DFT results

compound; space group; method; remark; energy of formation [eV per atom]
Ru3IrCo3; P3m1; DFT (PBE); -; 0.08
ThGeS; I4/mmm, no. 139; DFT (PBEsol); -; -1.49
In2GaAlO6; P-6m2, no. 187; PBE+D3(BJ)-ATM; -; -2.03
tantalum phosphide (TaP); Fm-3m, no. 225; DFT (r2SCAN); -; -0.46
WTi3N4; P-3m1; DFT (PBE); doubtful: it includes the strain energy of another functional's geometry; -1.16
TiSiC2; P3m1; SevenNet-0 (machine-learned potential); -; -0.25
lithium metathiogermanate (Li2GeS3); Cmc21, no. 36; DFT (r2SCAN); -; -1.05
CdMnSSe; R3m, no. 160; DFT (PBEsol); not the ground state; -0.41